Computed values

[r2SCAN+rVV10] bilayer of α-In2Se3-type In2S3 (fourfold side down) on α-In2Se3-type In2S3 (fourfold side up) with its upper layer shifted 1/6 of the cell's long diagonal from AcBbA AbBcA stacking, at +2% biaxial strain, sites lettered from the bottom, anions in capitals, AcBbA BcCaB is at 1/3 (remark: not checked against measurements; a layer's own planes slip at some shifts, so it may keep its form only by symmetry): stacking energy relative to AcBbA BcCaB = 57.34 meV per unit cell, d_int (distance between the layers' facing atomic planes) = 3.241 Å, potential step (top vacuum minus bottom vacuum) = -38.9 mV